DFT results

Compound, Symmetry, Case, Functional, Remark, Result
reaction Ti(cyclo[CCHCHCHCHCH])* → Ti* + cyclo[CCHCHCHCHCH]* on Si/Ti-terminated C54-TiSi2(131) (axes a < b < c), -, -, RPBE//rev-vdW-DF2, this method puts whole depositions too far uphill, reaction energy (each species adsorbed separately) 0.83 eV
Si-O scission by H₃PO₄(aq) in Si(OH)₃-OSn(OH)₃ (Sn silicate cluster), -, "plus 3 explicit H2O, etchant conc. 1 M, proceeding associatively", ωB97M-V/SMD//B3LYP-D4, "this method missed its lab check; the metal has fewer neighbors than in many solids, so may react far more easily than its film; the metal may hold too few waters; forms with a further bridge, which can be much lower, were left out", gas-phase electronic part of the Gibbs energy barrier at 25 °C 56.2 kJ/mol; continuum solvation part of the Gibbs energy barrier at 25 °C -17.5 kJ/mol; zero-point part of the Gibbs energy barrier at 25 °C 3.9 kJ/mol; thermal enthalpy part of the Gibbs energy barrier at 25 °C -5.1 kJ/mol; entropic (-TΔS) part of the Gibbs energy barrier at 25 °C 13.2 kJ/mol
reaction Ir(MeCp)(chd)* → Ir(MeCp)* + chd* on Ir(111) precovered with 5.6 NH per nm², -, "1.61 nm² cell, chd: 1,3-cyclohexadiene", RPBE//rev-vdW-DF2, "the layer has a lower arrangement that the search missed; the search may have missed a lower arrangement of the layer; a lower path, on which other bonds change too, may exist; DFT didn't follow the whole path; the reactant is unbound in this method, so this means little", activation barrier from the adsorbed reactant 2.35 eV
reaction Si3H8* → SiH3SiH2* + SiH3* on Si-terminated CoSi2(111) precovered with 1.3 iPr-amd per nm², -, "1.49 nm² cell, iPr-amd: N,N'-diisopropylacetamidinate", RPBE//rev-vdW-DF2, "a lower path, on which other bonds change too, may exist; only an estimate, as no saddle converged; the clean surface's cell may differ in width", "energy of the transition state less that on the clean surface, both relative to the gas 0.62 eV"
FE Hf₀.₅Zr₀.₅O₂(111) (Pca2_1) between (111)-oriented iridium plates with no voltage across them, -, "6 cation planes thick, ordered alloy, fcc Ir strained to fit the film, abrupt single-domain model, polarization counted from cubic fluorite, with 1/2 H added for each outermost cation at its top interface, polarized toward the top interface", r2SCAN+rVV10, not checked against measurements, out-of-plane zero-field polarization of the structure in the film's middle (counted from cubic fluorite) 32.4 μC/cm²; electric displacement field in the film's middle 32.1 μC/cm²; out-of-plane strain in the film's middle (relative to the bulk at the same in-plane lattice) 0.0 %; mean out-of-plane polar cation-anion offset in the bulk 0.17 Å
cubic (B1) Al₀.₇₅Sc₀.₂₅N with 8.33% cation-site Si and 8.33% anion-site C substitution, -, "zero stress, one Al₃₂Sc₁₂Si₄C₄N₄₄ special quasirandom structure (SQS)", DFT (LDA), the same calculation in r2SCAN+rVV10 missed its lab check, energy relative to the wurtzite phase 150.1 meV per formula unit
the aqueous equilibrium [Au(H2O)2]⁺ + C10H12N2O8⁴⁻ ⇌ [Au(C10H13N2O8)(OH)]³⁻ + H2O, -, "ligand, in any protonation state: ethylenediaminetetraacetate", r2SCAN-D4/SMD//B3LYP-D4 with no outer waters, the same calculation in ωB97M-V/SMD missed its lab check; the method's mean absolute error on like measurements is 10.1 log units, log10 of the binding constant at 25 °C 25.0
wurtzite gallium nitride, -, "pair made of calcium substituting for gallium and sulfur substituting for nitrogen (Ca(Ga)–S(N)), total magnetic moment 1 μB for q = +1 and 0 μB for q = 0", HISS + one-dimensional multiphonon theory with HSE06 coupling, "such values missed their lab check badly, and real capture can be far faster", direct multiphonon capture cross-section at 300 K (hole capture at charge 0) 2.8e-14 cm²
bare (111)-oriented aluminum surface, -, "surface Al atom (bonded to 7 Al, and to N and O of the adsorbate; 0.3 Å above the adsorbate-free surface's top heavy atom) beside reacted NO (split into N (on Al) and O (on Al)), surface concentration Γ = 0.91 nm⁻²", r2SCAN on r2SCAN+rVV10 geometries, other products may be lower, "Bader charge of Al (ground state) 1.54 e; Bader charge of Al (with the core hole, counting its charge) 0.83 e"
Ti(CH3NCH2)(N(CH3)2) adsorbed on Al-terminated Al3Ti(110) precovered with 8.6 C per nm², -, 1.4 nm² cell, rev-vdW-DF2, "this method missed its lab check on clean surfaces; the surface itself rearranges; the layer rearranges into a higher form than its reference, and a lower one may exist; the program warned about an electronic state; the layer has a lower arrangement that the search missed; may include a further rebuilding of the surface", change in adsorption energy from the clean surface (positive if weaker) -1.28 eV
4-atom Ta cluster on clean beta-phase Si₃N₄(0001), -, "lowest-energy structure found, unreacted with the surface", DFT-PBEsol, "the same calculation in r2SCAN+rVV10 missed its lab check; an atom lies within the surface; the intact adatom is only metastable; rests on an intact structure that is metastable against reacting with the surface; a cluster fell apart in this method; the surface is metastable, as it has a lower form", binding energy per atom against isolated adatoms (positive if bound) -0.61 eV; energy to detach one atom as an isolated adatom -0.26 eV
wurtzite aluminum nitride, P6₃mc, "pair made of carbon substituting for nitrogen and a vacant aluminum site (C(N)–Va(Al)), total magnetic moment 1 μB for q = -1 and 0 μB for q = -2", DD-r2SCAN, one charge is never the lowest (negative U), mass-weighted displacement ΔQ between the charge states (-1/-2) 1.18 amu^½ Å; largest displacement of an atom between the charge states (-1/-2) 0.14 Å